Within PBE+D3(BJ), MoWSe4 in Cm is found to have a cell volume per atom of 19.7 Å^3/atom.